Q: What does DFT-PBEsol give for Ba2MgPd (R3m)?
A: The Debye temperature from elastic wave velocities is 106.1 K.

Task: estimate the DFT-HSE06 result for RePd2PtO6 (Cmmm) (remark: doubtful: it relaxed to a cell whose proportions differ from the given one's by over 8%).
Answer: Debye temperature from elastic wave velocities 358.1 K

Task: estimate the DFT-PBEsol result for LaAgOSe (P4/nmm).
Answer: Debye temperature from elastic wave velocities 282.5 K

Q: What does DFT-PBEsol give for CaZnPH (R3̄m)?
A: The Debye temperature from elastic wave velocities is 491.8 K.

Q: What does B3LYP give for Ag2ZnSiS2Te2 (C2)?
A: The Debye temperature from elastic wave velocities is 214.1 K.

Task: estimate the HSEsol result for Ti₂ZnPb (P4/mmm).
Answer: Debye temperature from elastic wave velocities 365.7 K

Task: estimate the DFT-PBEsol result for MgLuNO (P4/mmm).
Answer: Debye temperature from elastic wave velocities 579.5 K

Q: What does DFT-PBEsol give for NiCu₅Sn₂ (Amm2)?
A: The Debye temperature from elastic wave velocities is 302.4 K.

Task: estimate the DFT-PBEsol result for L10 TaIr.
Answer: Debye temperature from elastic wave velocities 329.1 K

Task: estimate the B3LYP result for Mg₂BN₂I (C2/c).
Answer: Debye temperature from elastic wave velocities 418.1 K

Q: What does DFT-HSE06 give for TiGaSi (Cmcm)?
A: The Debye temperature from elastic wave velocities is 563.9 K.

Q: What does DFT-PBEsol give for YTlGeI6 (P312)?
A: The Debye temperature from elastic wave velocities is 102.5 K.

Q: What does PET-OMAD-S (machine-learned potential) give for CSi₁₁ (Pmm2)?
A: The Debye temperature from elastic wave velocities is 604.8 K.

Q: What does SevenNet-0 (machine-learned potential) give for ordered InAs₀.₂₅P₀.₇₅ (Cm)?
A: The Debye temperature from elastic wave velocities is 255.4 K.

Q: What does DFT-r2SCAN give for KNO₂ (C2)?
A: The Debye temperature from elastic wave velocities is 215.5 K.

Task: estimate the DFT-PBEsol result for Nb₃CN₂ (Ima2).
Answer: Debye temperature from elastic wave velocities 673.8 K

Task: estimate the DFT (LDA) result for K₂TeCl₄ (I4/mmm).
Answer: Debye temperature from elastic wave velocities 197.6 K

Q: What does DFT-PBEsol give for Co₂CuAl₅ (Pm)?
A: The Debye temperature from elastic wave velocities is 521.4 K.

Task: estimate the DFT-PBEsol result for MoGaO₄ (Cmmm).
Answer: Debye temperature from elastic wave velocities 651.4 K

Task: estimate the GFN1-xTB (tight binding) result for B5P4Sb (Imm2).
Answer: Debye temperature from elastic wave velocities 784.4 K

Q: What does DFT-PBEsol give for BeHgS₂ (P4̄m2)?
A: The Debye temperature from elastic wave velocities is 285.7 K.

Q: What does PET-OMat-S (machine-learned potential) give for CsAuTe3 (C2/c)?
A: The Debye temperature from elastic wave velocities is 99.52 K.

Task: estimate the DFT-PBEsol result for RbNaZnSe₂ (I4̄m2).
Answer: Debye temperature from elastic wave velocities 190.8 K

Task: estimate the PBEsol+D3 result for Na₂PbSnCl₆ (R3).
Answer: Debye temperature from elastic wave velocities 136.7 K

Q: What does DFT-PBEsol give for Zr2Ru3GeSi3 (Amm2)?
A: The Debye temperature from elastic wave velocities is 382.5 K.

Q: What does DFT-PBEsol give for CsLiMgS₂ (C2/m)?
A: The Debye temperature from elastic wave velocities is 276.0 K.

Q: What does DFT-PBEsol give for MgCu2SiTe4 (I-42m)?
A: The Debye temperature from elastic wave velocities is 219.8 K.

Q: What does SOGGA11 give for Mg₂TaIn (P4/mmm)?
A: The Debye temperature from elastic wave velocities is 309.4 K.

Q: What does DFT-PBEsol give for In₄AlP₂As₃ (R3m)?
A: The Debye temperature from elastic wave velocities is 280.5 K.

Q: What does DFT (LDA) give for CsZnI₃ (Cmc2₁)?
A: The Debye temperature from elastic wave velocities is 113.7 K.

Task: estimate the DFT-PBEsol result for SnPbInI₇ (Cm).
Answer: Debye temperature from elastic wave velocities 116.0 K

Task: estimate the DFT-PBEsol result for MgCu₂Ga (P4/mmm).
Answer: Debye temperature from elastic wave velocities 330.5 K